Computed values

r²SCAN+rVV10 with HSE06 band edges gives a body-centered cubic W(100) contact on zircon-type ZrSiO4(110), lattice match 2 (remark: this method failed a lab check: a barrier's change between two metals on one substrate) a φBn of 1.66 eV and a φBp of 4.83 eV.
r²SCAN+rVV10 with HSE06 band edges predicts that a cubic TaN(100) contact on thortveitite-type In2Si2O7(010), lattice match 2 (remark: this method failed a lab check: a barrier's change between two metals on one substrate) has a φBn of 0.644 eV and a φBp of 4.13 eV.